Computed values

Sr2ZnNAs [P21/m]
functional: HSE
calculated smallest direct gap: 1.534 eV

TaNaOCl<sub>4</sub> [C2/m]
functional: HSE06+D3
calculated smallest direct gap: 4.256 eV